Simulation summary

Q: What does DFT-PBEsol give for rhombohedral In₃Ti₃AlAs₇ (indium titanium aluminum arsenide) (R3m, no. 160)?
A: The volume is 23.9 A^3/atom.

Q: What does revTPSS give for tetragonal intermetallic TiNbRu₂ (P4/mmm, no. 123)?
A: The ΔEf is -0.48 eV/atom.

Q: What does DFT-r2SCAN give for tetragonal intermetallic PtCu₄ (I4/m, no. 87)?
A: The volume is 12.3 A^3/atom.

Task: estimate the DFT-HSE06 result for orthorhombic TiMoN₂ (titanium molybdenum nitride) (Amm2, no. 38).
Answer: calculated electronic band gap 0.00 eV

Q: What does DFT-r2SCAN give for monoclinic CaLaLiS₃ (calcium lanthanum lithium sulfide) (C2/m, no. 12) (using the CaYLiS₃ cell parameters)?
A: The average nearest-neighbour interatomic distance is 2.627 Å and the La-site bond length averaged over the 6 nearest neighbours is 2.800 Å.

Q: What does DFT-r2SCAN give for monoclinic Ga₅P₃As₂ (Cm, no. 8) (pressure: 3 GPa)?
A: The static dielectric constant ε0 is 11.7.

Task: estimate the DFT-PBEsol result for B2NP (P-4m2) (+1.6% biaxial strain in the (001) plane) (remark: doubtful: the gap is so narrow that the bands may be inverted).
Answer: average electron effective mass 0.25 mₑ

Task: estimate the DFT-r2SCAN result for trigonal In₂AlN₃ (indium aluminum nitride) (P-3m1, no. 164) ((0001) biaxial strain, ε∥ = -2.4%, ε⊥ = 0).
Answer: E(ε) − E(0) 23.19 meV/atom and mean in-plane normal stress in the tension-positive convention -14.18 GPa

Q: What does WC give for Mg2Sc3Ag (P4/mmm)?
A: The calculated electronic band gap is 0.00 eV.

Task: estimate the DFT-r2SCAN result for orthorhombic Bi₂Ti₄Sb₅As (Amm2, no. 38) ((010) biaxial strain, ε∥ = +2.4%, ε⊥ = 0).
Answer: density of states within about 0.4 eV of the Fermi energy 0.428 states/eV per atom, E(ε) − E(0) 16.03 meV/atom and mean in-plane normal stress in the tension-positive convention 4.598 GPa

Task: estimate the DFT (LDA) result for orthorhombic Ga₅As₂Sb₃ (Imm2, no. 44).
Answer: volume 25.5 A^3/atom

Q: What does MACE-MPA-0 (machine-learned potential) give for orthorhombic tantalum diboride (Pmmn, no. 59)?
A: The ΔEf is -0.37 eV/atom.
As measured, TaB2 (hexagonal, P6/mmm) has a formation enthalpy of -209.2 kJ/mol (298 K).